Computed values

We ran PBEsol on LiZnFeO3 [C2] (remark: doubtful: it relaxed to a cell whose proportions differ from the given one's by over 8%) and found that its volume is 9.1 Å³/atom.